First-principles data

transition-state theory on r2SCAN+rVV10 run on amorphous SiO2 surface bearing 4.1 OH groups per nm², reaction [C4H10O3P]* + Ru(tmm)(CO)3 → [C4H10O3P]Ru(tmm)(CO)2* + CO (Ru(tmm)(CO)3 = tricarbonyl(trimethylenemethane)ruthenium) at a full inhibitor layer of butylphosphonic acid (bound by BuPO3H2 + OH* → PC4H10O3* + H2O; 3.4 per nm²), 1.45 nm² periodic slab, gas held at 10 Pa (remark: not checked against measurements; an unconfirmed saddle; one patch of a glass that a learned potential made; the slab has a lower form; with estimated vibrations) finished: base-10 logarithm of the per-site net rate in s⁻¹ at 150 °C, assuming no competing reactions = -16.0, base-10 logarithm of the per-site net rate in s⁻¹ at 250 °C, assuming no competing reactions = -13.3, base-10 logarithm of the per-site net rate in s⁻¹ at 350 °C, assuming no competing reactions = -11.4